{"formula": "rhombohedral InAlO3", "sg": "R3c, no. 161", "case": "(11-20) face, d_slab = 5.2 Å", "xc": "DFT-PBE", "electron affinity [eV]": 4.71}
{"formula": "trigonal dicalcium nitride hydride", "sg": "P-3m1, no. 164", "case": "(11-20) face, d_slab = 7.0 Å", "xc": "DFT-PBE", "z_max − z_min of the slab's atomic positions [Å]": 5.126, "shortest nearest-neighbor distance [Å]": 2.203}
{"formula": "rhombohedral Sn3S2Se4", "sg": "R3, no. 146", "case": "2D sheet, layer count 2", "xc": "PBE+D3(BJ)", "remark": "doubtful", "electron affinity [eV]": 5.39}
{"formula": "trigonal Ga3PAsSb", "sg": "P3m1, no. 156", "case": "neutral As monovacancy, 24-atom host supercell", "xc": "DFT (LDA)", "N(E) within ~0.4 eV of E_F [states/eV per atom]": 0.223}
{"formula": "CaPt3O4", "sg": "Pm-3n", "case": "neutral O vacancy, 32-atom cell", "xc": "DFT-PBEsol", "N(E) within ~0.4 eV of E_F [states/eV per atom]": 0.311}
{"formula": "rhombohedral GaAl2N3", "sg": "R3, no. 146", "case": "neutral Al monovacancy (site 1 of 2), vs. pure elements, 48 atoms/cell", "xc": "DFT-PBE", "formation enthalpy [eV]": 9.02}
{"formula": "trigonal titanium disulphide", "sg": "P-3m1, no. 164", "case": "2D sheet, layer count 2", "xc": "PBE+D3(BJ)", "electron work function [eV]": 5.81}
{"formula": "BaSrTi2O6", "sg": "R3m", "case": "F substituting for O (5-fold site), 1 in 18", "xc": "DFT-PBEsol", "a-axis lattice constant [Å]": 5.598, "unit-cell parameter c [Å]": 13.70, "average distance from the impurity site to the 2 nearest atoms [Å]": 2.175, "per-atom volume change ΔV/V_0 [%]": 0.227}
{"formula": "KLuF4", "sg": "R-3m", "case": "(11-20) surface, 7.8 Å film", "xc": "DFT-HSE06", "ionization potential [eV]": 9.33}
{"formula": "orthorhombic Na2Pt", "sg": "Cmcm, no. 63", "case": "Au at the Pt position, +1.5% biaxial strain in the (10-10) plane, 1/8 doping", "xc": "RPBE", "remark": "doubtful: it includes the strain energy of another functional's geometry", "ΔE_sub [eV]": -0.90}
{"formula": "LiNbO3-type lithium metatantalate", "case": "W at the Ta position, substituted fraction x = 1/8", "xc": "DFT-PBEsol", "ΔE_sub [eV]": 3.37}
{"formula": "tetragonal Cd2SO", "sg": "P-4m2, no. 115", "xc": "PBE+D3(BJ)", "remark": "doubtful: so small a gap may close between the k-points", "calculated bandgap [eV]": 0.08}
{"formula": "2H-gallium monophosphide", "case": "(11-20) face, d_slab = 3.9 Å", "xc": "PET-MAD-S 1.6 (machine-learned potential)", "E_surf [J/m^2]": 0.67, "measured": "GaP (zinc-blende, F-43m): surface energy 1.9 J/m² ((110) face)"}
{"formula": "tetragonal HfVSi", "sg": "P4/nmm, no. 129", "case": "Zr at the Hf position, x_Zr = 12.5%", "xc": "DFT-PBEsol", "N(E) within ~0.4 eV of E_F [states/eV per atom]": 0.478}
{"formula": "monoclinic ordered In0.8Ga0.2P", "sg": "Cm, no. 8", "xc": "DFT-r2SCAN", "a-axis lattice constant [Å]": 7.124, "b [Å]": 4.113, "unit-cell parameter c [Å]": 17.00}
{"formula": "WMoGeSi3", "sg": "Cm", "xc": "DFT-PBEsol", "ΔE_f [eV atom⁻¹]": -0.41}
{"formula": "orthorhombic chromium thiobromide", "sg": "Pmmn, no. 59", "case": "neutral S monovacancy, 36-atom host supercell", "xc": "DFT-r2SCAN", "net spin magnetization integrated over the cell [μB]": 38, "maximum local spin moment [μB]": 3.099}
{"formula": "Si2CGe", "sg": "Pmn21", "case": "(100) surface, 9.7 Å film", "xc": "DFT-PBE", "ionization potential [eV]": 4.98}
{"formula": "monoclinic Sb2STe2", "sg": "C2/m, no. 12", "xc": "PBE+D3(BJ)", "ΔE_f [eV atom⁻¹]": -0.18}
{"formula": "GeSi3O8", "sg": "Immm", "case": "Fe substituting for Si (site 1 of 2), 1 in 9", "xc": "DFT-HSE06", "remark": "doubtful", "calculated largest energy gap near the Fermi level [eV]": 2.098}
{"formula": "Ni3Cu", "sg": "I4/mmm", "xc": "SevenNet-l3i5 (machine-learned potential)", "average volume per atom [Å^3/atom]": 11.0}
{"formula": "eta-Ta2N3", "case": "(001) face, d_slab = 8.1 Å", "xc": "DFT-PBEsol", "N(E) within ~0.2 eV of E_F [states/eV per atom]": 0.218}
{"formula": "cubic CuAl3", "sg": "Pm-3m, no. 221", "case": "(111) face, d_slab = 9.1 Å", "xc": "DFT-PBE", "electron work function [eV]": 4.06}
{"formula": "hexagonal molybdenum monophosphide", "case": "(11-20) face, d_slab = 9.6 Å", "xc": "DFT-PBE", "electron work function [eV]": 4.67}
{"formula": "orthorhombic HfZrN", "sg": "Pmn21, no. 31", "case": "O at the N position, substituted fraction x = 1/8", "xc": "DFT-r2SCAN", "N(E) within ~0.4 eV of E_F [states/eV per atom]": 0.408}
{"formula": "orthorhombic Nb2MoSi6", "sg": "C222, no. 21", "xc": "DFT-PBEsol", "calculated bandgap [eV]": 0.00}
{"formula": "cubic ordered LiMg0.25Hg0.75", "sg": "Im-3m, no. 229", "xc": "DFT-PBE", "longitudinal wave velocity of the polycrystalline aggregate [km/s]": 2.679, "aggregate shear-wave velocity V_S [km/s]": 1.492, "Debye temperature derived from elastic moduli [K]": 187.1}
{"formula": "orthorhombic YAlSi", "sg": "Cmcm, no. 63", "case": "neutral antisite Y on the Al sublattice, vs. pure elements, 36 atoms/cell", "xc": "DFT-PBE", "formation enthalpy [eV]": 1.16}
{"formula": "rhombohedral B4N3P", "sg": "R-3m, no. 166", "case": "2D sheet, layer count 2", "xc": "HSE06@PBE", "electron affinity [eV]": 2.70}
{"formula": "cubic MnFePdSi", "sg": "F-43m, no. 216", "case": "(110) face, d_slab = 8.2 Å", "xc": "DFT-PBEsol", "electron work function [eV]": 4.76}
{"formula": "monoclinic Al3BN4", "sg": "Cm, no. 8", "xc": "PBE+D3(BJ)", "average volume per atom [Å^3/atom]": 9.3}
{"formula": "Pb2SSe", "sg": "R-3m", "case": "(11-20) surface, 4.2 Å film", "xc": "DFT-PBEsol", "E_surf [J/m^2]": 0.27}